Calculated properties

β-PdZn (P4/mmm, #123)
functional: PW91
density of states within about 0.2 eV of the Fermi level: 0.215 states/eV per atom
mean Fermi velocity: 11.24 10⁵ m/s

tetragonal CoCu3 (P4/mmm, #123)
functional: DFT (LDA)
density of states within about 0.2 eV of the Fermi level: 0.780 states/eV per atom
mean Fermi velocity: 3.612 10⁵ m/s
spin polarisation near the Fermi level: -56.11 %
largest spin moment on one atom: 1.470 μB

hexagonal CoRhAs (P-62m, #189), at 6 gigapascals
functional: DFT (LDA)
density of states within about 0.2 eV of the Fermi level: 1.230 states/eV per atom
spin polarisation near the Fermi level: -80.85 %
largest spin moment on one atom: 0.953 μB

rhombohedral NaSn2As2 (R-3m, #166), at 2 gigapascals
functional: DFT-PBEsol
density of states within about 0.2 eV of the Fermi level: 0.314 states/eV per atom